Computed values

At the ωB97M-V//ωB97X-D3(BJ) level, gaseous CuF(hfac) (name: fluoro(hexafluoroacetylacetonato)copper) shows a Cu 3d share of the extra electron's orbital in the relaxed anion of 68 %, a Cu 4s share of the extra electron's orbital in the relaxed anion of 14 %, a O 2p share of the extra electron's orbital in the relaxed anion of 8 %, a F 2p share of the extra electron's orbital in the relaxed anion of 6 % and a root-mean-square radius of the extra electron's orbital in the relaxed anion of 1.3 Å.